Simulation summary

## Zn(AsF6)2 (No. 2), T/K = 300
r²SCAN+rVV10 results
50% quantile of the κ_L-weighted phonon frequency distribution: 45 cm⁻¹
90% quantile of the κ_L-weighted phonon frequency distribution: 168 cm⁻¹

## D88 Zr5Si3, T/K = 600
r²SCAN results
50% quantile of the κ_L-weighted phonon frequency distribution: 75 cm⁻¹
90% quantile of the κ_L-weighted phonon frequency distribution: 209 cm⁻¹

## Mo2O3 (No. 167), T/K = 600
r²SCAN+U results
50% quantile of the κ_L-weighted phonon frequency distribution: 73 cm⁻¹
90% quantile of the κ_L-weighted phonon frequency distribution: 188 cm⁻¹

## NiWO4 (No. 12), T/K = 300
r²SCAN+U results
50% quantile of the κ_L-weighted phonon frequency distribution: 52 cm⁻¹
90% quantile of the κ_L-weighted phonon frequency distribution: 117 cm⁻¹

## Sm(SO4)(OH) (P21/c), at 300 K
r²SCAN results
50% quantile of the κ_L-weighted phonon frequency distribution: 54 cm⁻¹
90% quantile of the κ_L-weighted phonon frequency distribution: 162 cm⁻¹

## MgCdSi2As4 (I-4), at 300 K
r²SCAN results
50% quantile of the κ_L-weighted phonon frequency distribution: 34 cm⁻¹
90% quantile of the κ_L-weighted phonon frequency distribution: 108 cm⁻¹

## Cs3Fe2Br9 (P63/mmc), at 300 K
r²SCAN+U+rVV10 results
50% quantile of the κ_L-weighted phonon frequency distribution: 21 cm⁻¹
90% quantile of the κ_L-weighted phonon frequency distribution: 52 cm⁻¹

## Cu7Ag (No. 225), T/K = 600
r²SCAN results
50% quantile of the κ_L-weighted phonon frequency distribution: 85 cm⁻¹
90% quantile of the κ_L-weighted phonon frequency distribution: 160 cm⁻¹

## α-TeO2 (No. 92), T/K = 600
r²SCAN results
50% quantile of the κ_L-weighted phonon frequency distribution: 51 cm⁻¹
90% quantile of the κ_L-weighted phonon frequency distribution: 295 cm⁻¹

## CrWF6 (R-3), at 600 K
r²SCAN+U results
50% quantile of the κ_L-weighted phonon frequency distribution: 53 cm⁻¹
90% quantile of the κ_L-weighted phonon frequency distribution: 141 cm⁻¹

## AgInSeS (No. 9), T/K = 300
r²SCAN+rVV10 results
50% quantile of the κ_L-weighted phonon frequency distribution: 33 cm⁻¹
90% quantile of the κ_L-weighted phonon frequency distribution: 111 cm⁻¹

## CaBiO(PO4) (No. 2), T/K = 600
r²SCAN results
50% quantile of the κ_L-weighted phonon frequency distribution: 43 cm⁻¹
90% quantile of the κ_L-weighted phonon frequency distribution: 274 cm⁻¹

## IrWO6 (No. 14), T/K = 300
r²SCAN results
50% quantile of the κ_L-weighted phonon frequency distribution: 92 cm⁻¹
90% quantile of the κ_L-weighted phonon frequency distribution: 204 cm⁻¹

## Co23B6 (No. 225), T/K = 300
r²SCAN results
50% quantile of the κ_L-weighted phonon frequency distribution: 72 cm⁻¹
90% quantile of the κ_L-weighted phonon frequency distribution: 172 cm⁻¹

## BaC4O4 (No. 140), T/K = 300
r²SCAN results
50% quantile of the κ_L-weighted phonon frequency distribution: 48 cm⁻¹
90% quantile of the κ_L-weighted phonon frequency distribution: 98 cm⁻¹

## corundum-type Tm2S3, T/K = 300
r²SCAN results
50% quantile of the κ_L-weighted phonon frequency distribution: 36 cm⁻¹
90% quantile of the κ_L-weighted phonon frequency distribution: 101 cm⁻¹

## Na14Mn2O9 (No. 147), T/K = 300
r²SCAN+U results
50% quantile of the κ_L-weighted phonon frequency distribution: 59 cm⁻¹
90% quantile of the κ_L-weighted phonon frequency distribution: 122 cm⁻¹

## GaTe (R3m), at 600 K
r²SCAN+rVV10 results
50% quantile of the κ_L-weighted phonon frequency distribution: 43 cm⁻¹
90% quantile of the κ_L-weighted phonon frequency distribution: 75 cm⁻¹

## BeSe (P42/mnm), at 300 K
r²SCAN results
50% quantile of the κ_L-weighted phonon frequency distribution: 86 cm⁻¹
90% quantile of the κ_L-weighted phonon frequency distribution: 158 cm⁻¹

## Rb2S2 (No. 189), T/K = 300
r²SCAN+rVV10 results
50% quantile of the κ_L-weighted phonon frequency distribution: 32 cm⁻¹
90% quantile of the κ_L-weighted phonon frequency distribution: 64 cm⁻¹

## ordered HgGeAs1.5P0.5 (No. 5), T/K = 300
r²SCAN+rVV10 results
50% quantile of the κ_L-weighted phonon frequency distribution: 33 cm⁻¹
90% quantile of the κ_L-weighted phonon frequency distribution: 108 cm⁻¹

## CrUSe3 (No. 62), T/K = 600
r²SCAN results
50% quantile of the κ_L-weighted phonon frequency distribution: 33 cm⁻¹
90% quantile of the κ_L-weighted phonon frequency distribution: 125 cm⁻¹

## ordered TiGe0.25Si0.75 (No. 11), T/K = 600
r²SCAN results
50% quantile of the κ_L-weighted phonon frequency distribution: 93 cm⁻¹
90% quantile of the κ_L-weighted phonon frequency distribution: 202 cm⁻¹

## BaGe4O9 (No. 150), T/K = 600
r²SCAN results
50% quantile of the κ_L-weighted phonon frequency distribution: 60 cm⁻¹
90% quantile of the κ_L-weighted phonon frequency distribution: 298 cm⁻¹